rev-vdW-DF2 gives SiH4* → SiH3* + H* on Cl-precovered, Si-terminated tetragonal MoSi2(112) (8.1 Cl/nm²) (cell cross-section 1.24 nm^2) (remark: this method missed its lab check on clean surfaces' barriers; the surface itself rearranges; the layer has a lower arrangement that the search missed; the layer rearranges into a higher form than its reference, and a lower one may exist; may include a further rebuilding of the surface; a lower path, on which other bonds change too, may exist) an ETS − EIS, with the adsorbed reactant as initial state of 1.23 eV.